Simulation summary

[PBE0-D3(BJ)//ωB97X-D3(BJ)] gas-phase reaction CoCp(CO) + SiH3OH → CoH(OSiH3)Cp(CO), second reactant: a molecular model of a lone silanol, in its smallest model; surface modeled: silica (remark: not checked against measurements): activation enthalpy at 298 K relative to the separated reactants on the singlet surface = 97.1 kJ/mol
[HSE06 on r²SCAN geometries] a-InGaZnO4 (low density, 5.53 g/cc), In atom (bonded to 6 O; to 5 O without the defect; 3.61 Å from the defect) at an O vacancy holding one H (charge +1; as H on metal; the missing O was bonded to 1 In, 2 Ga and 1 Zn; nearest metals Ga at 1.7 Å, In at 2.5 Å, Ga at 2.6 Å, Zn at 2.7 Å and Ga at 3.4 Å) (remark: such values missed their lab check, which had only other elements; a learned potential made the glass): ¹¹⁵In quadrupole coupling C_Q (eQV_zz/h) = 187 MHz
[RPBE//rev-vdW-DF2] AlH(CH3)(a) → Al(CH3)(a) + H(a) on NiAl(110)-Al/Ni (remark: this method puts whole depositions too far uphill): reaction energy for separately adsorbed reactants and products = -0.11 eV
[RPBE//r²SCAN+rVV10] F-covered Al(110) at a coverage of 1.1 F atoms/nm², starting from the clean surface, reaction HF(g) → F(surface) + 1/2 H2(g), 0.90 nm² surface cell (remark: r2SCAN+rVV10 missed its lab check): coverage-averaged reaction energy, 0 → this coverage = -1.46 eV
[DFT-HSE06] α-quartz germanium(IV) oxide, complex of an oxygen vacancy defect and an interstitial hydrogen atom, charge 0, spin 1/2, about C1 symmetry, nucleus: Ge with 3 O at 1.79 to 1.81 Å, with the most spin (remark: this charge is never the stable one; the isotropic part lacks core polarization): isotropic ⁷³Ge hyperfine constant = -679 MHz, b(⁷³Ge) (hyperfine tensor with A∥ = a + 2b) = -12.6 MHz
[B3LYP-D4/C-PCM with no outer waters] triply charged cation [Mn(H2O)6]³⁺ in water, spin quintet, in an octahedral ligand field: shortest Mn–O(aqua) bond length = 1.959 angstrom, longest Mn–water bond distance = 2.159 angstrom
[r²SCAN+rVV10//rev-vdW-DF2] reaction MoCp(CO)2(NO)* → MoCp(CO)(NO)* + CO* on Mo(110) precovered with 1.1 (Cp) per nm², surface cell area 1.75 nm² (remark: the same calculation in rev-vdW-DF2 missed its lab check on clean surfaces' barriers; the barrier may be too high, as the path starts above the reactants' lowest state): apparent activation energy relative to the gas-phase reactant = -6.09 eV
[PBEsol ΔSCF on r²SCAN+rVV10 geometries] clean (0001) surface of cobalt, surface Co atom (bonded to 9 Co, and to 2 C of the adsorbate; 0.2 Å above the adsorbate-free surface's top heavy atom) beside intact adsorbed acetylacetone (enol), θ = 1.19 nm⁻² (remark: its lab check passed, but had no case like this; its calibration, in a metal, may not carry over; about the mean of a spin-split line): cobalt 2p3/2 electron binding energy below the Fermi level after calibration against a single experimental peak = 778.27 eV
[scalar-relativistic r²SCAN] isolated neutral Na–Re atom pair, putative electronic ground state: HOMO eigenvalue at an interatomic distance of 0.25 Å = -5.67 eV, HOMO eigenvalue at an interatomic distance of 0.3 Å = -5.62 eV, HOMO eigenvalue at an interatomic distance of 0.35 Å = -5.39 eV, HOMO eigenvalue at an interatomic distance of 0.4 Å = -5.12 eV, HOMO eigenvalue at an interatomic distance of 0.45 Å = -4.85 eV, HOMO eigenvalue at an interatomic distance of 0.5 Å = -4.38 eV
[PBE0-D3(BJ)] the gas-phase reaction TaF4(NEtMe) → TaHF4 + MeN=CHMe (remark: not checked against measurements): reaction enthalpy at 298 K = 202.7 kJ/mol, entropy change of the reaction at 298 K and 1 bar = 165 J/(mol K)
[DFT-HSE06] water molecule taken up intact or as two OH groups by an amorphous oxide of indium, gallium and zinc in the atomic ratio 5:1:6, at a site beside a void where it rests at charge 0 as two hydroxyls, with O bonded to Zn at 2.06 Å, In at 2.23 Å, In at 2.42 Å, and O bonded to Zn at 1.93 Å, Zn at 1.98 Å, Zn at 2.13 Å (remark: a learned potential made the glass; not checked against measurements, and a related check on crystals missed; one site in one model): reaction energy for dissociation of the molecule into two hydroxyls = -1.10 eV
[DFT-r2SCAN] amorphous In-Ga oxide (In:Ga = 2:1), Ga atom (with a share of the trapped electrons; neighbours O at 1.86, 1.89 and 1.90 Å; nearest metal In at 2.64 Å; 2.92 Å from the defect) at an O vacancy holding one H (charge -1; as H on metal; the missing O was bonded to 2 In and 1 Ga; nearest metals In at 1.8 Å, In at 2.2 Å, Ga at 2.9 Å, Ga at 3.2 Å and Ga at 3.2 Å) (remark: not checked against measurements; a learned potential made the glass; it may ionize in a larger cell; metals trap two of the electrons, and in HSE06 such forms are almost never as stable as charge +1; without the cell's charged background, about 0.2 eV higher per unit of positive charge; with the core hole its sign may differ): initial-state Ga 1s core-level binding energy shift relative to the Ga average in the defect-free film = -0.12 eV, initial-state chemical shift of the Ga 1s XPS binding energy from the same atom's defect-free value = 0.16 eV
[r²SCAN-D4//ωB97X-D3(BJ)] gas-phase addition Nb((CH3)3CN)(N(CH3)2)3 + HCl → Nb((CH3)3CNH)(N(CH3)2)3Cl (remark: not checked against measurements): activation enthalpy at 298 K relative to the separated reactants on the singlet surface = -56.5 kJ/mol
[PBE0-D3(BJ)] gas-phase reaction SiPh(OMe)3 + HF → SiF(OMe)3 + C6H6 (remark: not checked against measurements; the barrier from the reactants' complex may be much higher): enthalpy of activation, ΔH‡, at T = 298 K for a single step, with separated reactants as the zero of enthalpy = 110.5 kJ/mol, activation entropy at 298 K and 1 bar for a single step, relative to separated reactants = -165 J/(mol K)
[r²SCAN+rVV10] amorphous Al2O3 with 7.2 OH per nm², reaction O-H* + SiMe3(NEt2) → O-SiMe3* + HNEt2 (SiMe3(NEt2) = (diethylamino)trimethylsilane), 1.11 nm² cell (remark: this method missed its lab check on barriers; one patch of a glass that a learned potential made; the slab has a lower form): activation energy E_a referenced to the adsorbed state = 0.88 eV, ΔE_TS (vs. separated reactants) = -0.22 eV
[binary-encounter-Bethe (BEB) theory on Hartree-Fock orbitals with an ωB97M-V threshold] gaseous BH2(NEt2), name: (diethylamino)borane (remark: not checked against measurements): Maxwellian electron-impact ionization rate coefficient at T_e = 2 eV = 2.5e-16 m³/s, Maxwellian electron-impact ionization rate coefficient at T_e = 3 eV = 2.3e-15 m³/s, Maxwellian electron-impact ionization rate coefficient at T_e = 5 eV = 1.6e-14 m³/s, Maxwellian electron-impact ionization rate coefficient at T_e = 10 eV = 9.5e-14 m³/s